Within DFT (PBEsol), KBe2BO3F2 [R32] (C2 before optimization) is found to have a total-energy difference E − E_R32 of 0.000 meV/atom.

Ag3SI [Pm-3m] was studied in DFT (PBE), where its total-energy difference E − E_R32 equals 39.20 meV/atom.

Within MACE-MPA-0 (machine-learned potential), hexagonal YAlO3 is found to have a total-energy difference E − E_R32 of -140.1 meV/atom.

Within DFT (r2SCAN), ilmenite ZnSnO3 (remark: doubtful: it includes the strain energy of another functional's geometry) is found to have a total-energy difference E − E_R32 of -5.16 meV/atom.